{"compound": "zirconium orthosilicate", "space_group": "F4̄3m, no. 216", "system": "-1.5% biaxial strain in the (110) plane", "method": "r2SCAN meta-GGA", "lowest optical phonon at the zone centre (negative if imaginary) [cm⁻¹]": -60.60}
{"compound": "Ge₄PbSn", "space_group": "P2₁, no. 4", "method": "MACE-MPA-0 (machine-learned potential)", "lowest optical phonon at the zone centre (negative if imaginary) [cm⁻¹]": 47.45}
{"compound": "AuLaO₆Ti₂", "space_group": "P4/mmm, no. 123", "method": "MACE-MPA-0 (machine-learned potential)", "lowest optical phonon at the zone centre (negative if imaginary) [cm⁻¹]": 28.96}
{"compound": "AlAsGaIn₂P₃", "space_group": "Pmm2, no. 25", "method": "GGA-PBE", "lowest optical phonon at the zone centre (negative if imaginary) [cm⁻¹]": 64.23}
{"compound": "Z phase (CrNNb)", "system": "-0.5% biaxial strain in the (001) plane", "method": "PET-MAD-S 1.6 (machine-learned potential)", "lowest optical phonon at the zone centre (negative if imaginary) [cm⁻¹]": 140.0}
{"compound": "O₄SiSn", "space_group": "I4₁md, no. 109", "method": "GGA-PBEsol", "lowest optical phonon at the zone centre (negative if imaginary) [cm⁻¹]": 78.67}
{"compound": "GaAlAsSb", "space_group": "R3m", "system": "+4.5% shear strain between [1-100] and [11-20]", "method": "GGA-PBEsol", "lowest optical phonon at the zone centre (negative if imaginary) [cm⁻¹]": 50.46}
{"compound": "BrGaS", "system": "sheet", "method": "GGA-PBEsol", "lowest optical phonon at the zone centre (negative if imaginary) [cm⁻¹]": 45.75}
{"compound": "In2AlP2As", "space_group": "P3m1", "method": "GGA-PBE", "lowest optical phonon at the zone centre (negative if imaginary) [cm⁻¹]": 43.62}
{"compound": "LuScIn2N4", "space_group": "Cm", "method": "PET-OMAD-S (machine-learned potential)", "lowest optical phonon at the zone centre (negative if imaginary) [cm⁻¹]": 121.0}
{"compound": "InScSe₂Te", "system": "sheet", "method": "GGA-PBEsol", "lowest optical phonon at the zone centre (negative if imaginary) [cm⁻¹]": 15.48}
{"compound": "rocksalt indium(III) antimonide", "space_group": "Fm3̄m, no. 225", "system": "+0.5% uniaxial strain along [111]", "method": "GGA-PBEsol", "lowest optical phonon at the zone centre (negative if imaginary) [cm⁻¹]": 109.2}